First-principles data

| Crystal | Method | Adatom energy at the step bottom relative to the terrace [eV] |
|---|---|---|
| single Sn atom adsorbed at the B step edge (triangular microfacet) of Cu(111) | PBEsol | -0.733 |